{"formula": "Pt6Cu5As", "sg": "Immm", "xc": "DFT (r2SCAN)", "theoretical E_g [eV]": 0.00}
{"formula": "CsNdS2", "sg": "R-3m", "case": "(11-20) surface, 6.3 Å film", "xc": "r²SCAN+SOC", "remark": "doubtful: it includes the strain energy of another functional's geometry", "γ_surf [J m-2]": 0.61}
{"formula": "Ag8In2Ga", "sg": "C2/m", "xc": "optB88-vdW", "electronic DOS in a window of about ±0.4 eV centered on the Fermi energy [states/eV per atom]": 0.281}
{"formula": "LaCoH6", "sg": "R-3m", "case": "neodymium substituting for lanthanum, 1 in 4", "xc": "DFT (PBEsol)", "substitutional energy [eV]": 0.45}
{"formula": "Ru3CoAl4", "sg": "P4/mmm", "case": "iron substituting for cobalt, 1 in 4", "xc": "MACE-MPA-0 (machine-learned potential)", "substitutional energy [eV]": 0.54}
{"formula": "TaIr", "sg": "Pmma", "xc": "DFT (PBEsol)", "electronic DOS in a window of about ±0.4 eV centered on the Fermi energy [states/eV per atom]": 0.771}
{"formula": "Pu2Ni2In", "sg": "P4/mbm", "xc": "PBEsol+SOC", "remark": "not the ground state", "net magnetic moment μ [μ_B/atom]": 1.83}
{"formula": "IrPd2Sn4", "case": "(10-11)-oriented film, about 11 Å thick (on the ordered crystal's own axes), with Ga for the outermost Sn", "xc": "DFT (PBEsol)", "mean nearest-neighbour distance [Å]": 2.596, "out-of-plane distance between the outermost atoms [Å]": 8.138, "shortest interatomic distance between a substituted site and the remainder of the film [Å]": 2.498}